DFT results

monoclinic NiCoZn2 [C2/m, No. 12] by r²SCAN -> lowest ω_opt(Γ) (< 0 if imaginary) 111.0 cm-1
hexagonal BeKAs [P-6m2, No. 187] by PET-MAD-S 1.6+D3(BJ) (machine-learned potential) -> lowest ω_opt(Γ) (< 0 if imaginary) 114.8 cm-1, κ_l,avg (300 K) 16.64 W/(m·K), lattice contribution to the thermal conductivity normal to the c axis at room temperature 22.68 W/(m·K), c-axis phonon thermal conductivity κ_ph at room temperature 4.577 W/(m·K), isotropic average of the lattice thermal conductivity tensor at room temperature in the absence of isotopic disorder 17.15 W/(m·K)
tetragonal InAl2P2Bi [I-4m2, No. 119] by PBEsol -> lowest ω_opt(Γ) (< 0 if imaginary) 51.48 cm-1
rhombohedral GaW2C [R3m, No. 160] by r²SCAN -> lowest ω_opt(Γ) (< 0 if imaginary) 84.16 cm-1
trigonal Hg5Cd3S6Se2 [P3m1, No. 156] by r²SCAN -> lowest ω_opt(Γ) (< 0 if imaginary) 13.63 cm-1
orthorhombic Mg2Ca2AsS2Cl [Imm2, No. 44], lattice parameters set to Ca2Mg2AsSe2Cl values by r²SCAN -> lowest ω_opt(Γ) (< 0 if imaginary) -128.1 cm-1, orientationally averaged electronic relative permittivity ε_r,∞ 5.221, static refractive index n(0) averaged over directions 2.285
tetragonal Pb2Ru [I4/mcm, No. 140], P = 3 GPa by PBEsol -> lowest ω_opt(Γ) (< 0 if imaginary) 54.50 cm-1
rhombohedral SrC6 [R-3m, No. 166] by LDA -> lowest ω_opt(Γ) (< 0 if imaginary) 73.50 cm-1
monoclinic SnCa2GeSe4 [P2/m, No. 10] by LDA -> lowest ω_opt(Γ) (< 0 if imaginary) 41.91 cm-1
triclinic MgCaLi2Br4Cl2 [P1, No. 1], -1% uniaxial strain parallel to [010] by PBEsol -> lowest ω_opt(Γ) (< 0 if imaginary) 53.79 cm-1, orientationally averaged electronic relative permittivity ε_r,∞ 3.345, static refractive index n(0) averaged over directions 1.829
In5P2Bi3 [I-4m2] by PBEsol -> lowest ω_opt(Γ) (< 0 if imaginary) 17.13 cm-1
orthorhombic Sn3Pt3ScLu2Li3 [Imm2, No. 44], lattice parameters set to Li3Lu2ScPt3Ge3 values by PET-OMAD-S (machine-learned potential) -> lowest ω_opt(Γ) (< 0 if imaginary) 59.64 cm-1